DFT results

Calculations on NbW3S8 [R-3m, No. 166] with PET-OMat-S (machine-learned potential) (remark: doubtful: it includes the strain energy of another functional's geometry) yield an E_mix (ref. NbS2 and WS2, both R-3m) of -3.253 meV/atom.